Task: estimate the r2SCAN result for Nb2ZrO5 (R-3).
Answer: density 5.44 g/cm³, energy above competing phases 43 meV/atom and cohesive energy 7.07 eV/atom

Task: estimate the r2SCAN result for Au5Pt4P (Amm2).
Answer: density 18.17 g/cm³, energy above competing phases 41 meV/atom, cohesive energy 4.44 eV/atom and states at Fermi level 0.37 per eV per atom

Task: estimate the r²SCAN+rVV10 result for Y2Co2Se5 (C2/m).
Answer: density 5.02 g/cm³, energy above competing phases 82 meV/atom and cohesive energy 4.85 eV/atom

Task: estimate the r2SCAN result for Be2Cu (P-3m1).
Answer: density 4.95 g/cm³, energy above competing phases 104 meV/atom, cohesive energy 3.88 eV/atom and states at Fermi level 0.18 per eV per atom

Task: estimate the r2SCAN result for Co2BeB (P-6m2).
Answer: density 6.57 g/cm³, energy above competing phases 231 meV/atom, cohesive energy 4.91 eV/atom and states at Fermi level 0.38 per eV per atom

Task: estimate the r2SCAN result for InMnSi (P2_1).
Answer: density 6.30 g/cm³, energy above competing phases 119 meV/atom, cohesive energy 3.53 eV/atom and states at Fermi level 0.44 per eV per atom

Task: estimate the r2SCAN result for Cu2FeMg (I-4m2).
Answer: density 6.46 g/cm³, energy above competing phases 306 meV/atom, cohesive energy 3.33 eV/atom and states at Fermi level 0.34 per eV per atom

Q: What does r2SCAN give for SrScZrN3 (C2/c)?
A: The density is 4.88 g/cm³, the energy above competing phases is 40 meV/atom and the cohesive energy is 6.04 eV/atom.

Q: What does r2SCAN give for AlCr2TaC2 (P6_3/mmc)?
A: The density is 7.87 g/cm³, the energy above competing phases is -10 meV/atom, the cohesive energy is 5.95 eV/atom and the states at Fermi level is 0.29 per eV per atom.

Task: estimate the r2SCAN result for BiLi3O4 (P4_2/mnm).
Answer: density 6.06 g/cm³, energy above competing phases -39 meV/atom and cohesive energy 3.96 eV/atom

Q: What does r2SCAN give for BaSiBi (P1)?
A: The density is 5.60 g/cm³, the energy above competing phases is 119 meV/atom, the cohesive energy is 3.61 eV/atom and the states at Fermi level is 0.08 per eV per atom.

Task: estimate the r2SCAN result for Zn2MgO3 (Cc).
Answer: density 4.76 g/cm³ and cohesive energy 4.23 eV/atom